DFT results

Sr4SbAsO (I4mm), As vacancy, in the growth that favours it most; r²SCAN+rVV10 with HSE06 band edges; defect formation energy E^f for a mid-gap Fermi level 0.16 eV
rutile germanium(IV) oxide (P4_2/mnm), F_O defect; hybrid DFT (HSE06) (remark: further charges may be stable); (0/1+) thermodynamic transition level above the valence band edge 3.74 eV; (0/1+) thermodynamic transition level below the conduction band edge 0.02 eV
tetragonal ScTi2Ga4 intermetallic (I4/mmm), (101)-oriented surface, terminated by 2 Ga, with Ti beneath; DFT (r2SCAN); Δz of surface Ga (positive away from the slab center) -0.07 Å
monoclinic calcium gallium niobium oxide Ca4GaNbO8 (P2_1/c), (001)-oriented surface, O-terminated, with O and CaO beneath, from the bulk band edges; hybrid DFT (HSE06); CBM depth below vacuum 1.47 eV
orthorhombic strontium zinc oxide SrZn2O3 (Immm), Al_Zn defect; r²SCAN with HSE06 band edges; (0/1+) thermodynamic transition level above the valence band edge 2.97 eV; (0/1+) thermodynamic transition level below the conduction band edge 0.01 eV
wurtzite-stannite Cu2HgGeS4, Vac_S defect, 2a site at (0, 0.34, 0.09); r²SCAN with HSE06 band edges; (1-/0) thermodynamic transition level above the valence band edge 1.01 eV; (1-/0) thermodynamic transition level below the conduction band edge 0.18 eV
rhombohedral lanthanum phosphide La3P2 (R-3m); r²SCAN+rVV10; average volume per atom 31.4 Å^3/atom
YbMn2Si2 (I4/mmm), neutral Si vacancy, Si-rich; DFT (r2SCAN); E_f (unrelaxed) 2.32 eV; ΔM_tot 0.0 μB
perovskite strontium hafnium sulfide, Nb_Hf defect; r²SCAN with HSE06 band edges (remark: further charges may be stable); (0/1+) thermodynamic transition level above the valence band edge 1.52 eV; (0/1+) thermodynamic transition level below the conduction band edge 0.80 eV; (2-/1-) thermodynamic transition level above the valence band edge 2.22 eV; (2-/1-) thermodynamic transition level below the conduction band edge 0.10 eV
In2SiS3 (P-1), (01-1) surface, ending in In over InS, from the bulk band edges; hybrid DFT (HSE06); valence band maximum below the vacuum level 4.90 eV
triclinic K3Ge(OH)S3·H2O (P-1), F_S defect, 2i site, fractional coordinates 0.16, 0.89, 0.74, in equilibrium with the competing phases the host would decompose into; r²SCAN with HSE06 band edges; formation energy in the +1 charge state with the Fermi level at the valence band maximum -0.97 eV; formation energy in the 0 charge state with the Fermi level at the valence band maximum 1.79 eV; formation energy in the -1 charge state with the Fermi level at the valence band maximum 4.11 eV
K3LiSi4 (Pnma), (001) surface, ending in 2 K over KSi; DFT (r2SCAN); surface energy 0.27 J/m2
orthorhombic barium bismuth oxide BaBi2O5 (Cmcm), (021)-oriented surface, O-terminated, with Ba beneath; DFT (r2SCAN); surface energy 0.68 J/m2
rutile (titanium(IV) oxide), Cl_O defect; hybrid DFT (HSE06) (remark: further charges may be stable); zero-phonon line for hole capture in charge state 0 3.15 eV; relaxation energy for hole capture in charge state 0 0.80 eV; mean phonon energy Eph for capture of a hole by the 0 charge state 82 meV; HR factor S, lower limit (h⁺ capture, charge state 0) 9.8; classical hole capture barrier (q = 0) 1.73 eV; emission maximum assuming radiative hole capture by a center of charge 0 2.35 eV
zincblende aluminium nitride, N_Al defect; r²SCAN with HSE06 band edges; (2-/1-) thermodynamic transition level above the valence band edge 4.51 eV; (2-/1-) thermodynamic transition level below the conduction band edge 0.04 eV
15R-carborundum, Li_i defect; r²SCAN with HSE06 band edges; (0/1+) thermodynamic transition level above the valence band edge 2.81 eV; (0/1+) thermodynamic transition level below the conduction band edge 0.05 eV